Calculated properties

NbAs (I41md), +0.75% shear strain between [100] and [001]; HSE03; E(ε) − E(0) 0.198 meV per atom; shearing stress (τ) 0.548 GPa
CrN3Ti2 (I4/mmm), under biaxial strain of -2.25% in the (001) plane; LAK; electronic density of states near the Fermi level (within about 0.2 eV) 0.429 states/eV per atom; degree of spin polarisation around EF -0.25 %; maximum local spin moment 2.543 μB; E(ε) − E(0) 19.11 meV per atom; mean biaxial stress (tension positive) -15.92 GPa
As4Ca3P2Sr3 (P-62m); MS-B86bl; calculated band gap 0.39 eV
wurtzite AsGa, +5.4% shear deformation between [0001] and [1-100]; DFT-r2SCAN; CBM effective mass 0.05 m_e; vs lab value: unstrained AsGa (phase not stated): electron mass 0.067 m_e (isotropic)
Nb3Ni4 (I4/mmm), under biaxial strain of +1.5% in the (110) plane; vdW-DF-cx; electronic density of states near the Fermi level (within about 0.2 eV) 0.706 states/eV per atom
NiRuSc2 (Fm-3m); PET-OMat-S (machine-learned potential); V/N 16.2 Å³/atom
GeO8SiSn2 (I-4); MACE-MPA-0 (machine-learned potential); ΔHf -1.94 eV per atom
Rb2MoOCl5 (I4mm), +2% biaxial strain in the (110) plane, other dimensions held; DFT-r2SCAN (remark: doubtful); CBM effective mass 2.16 m_e
La2NiCdO6 (R-3), on the lattice of La2NiZnO6; DFT (LDA); CBM effective mass 2.22 m_e
LiNa3O4 (Amm2); DFT-PBEsol (remark: doubtful); mh* (harmonic average over directions) 7.442 m_e
RbKSrCr2O8 (R3m); r2SCAN+rVV10; V/N 15.1 Å³/atom
HfV3Pb2C2 (P3m1); DFT-r2SCAN; V/N 15.2 Å³/atom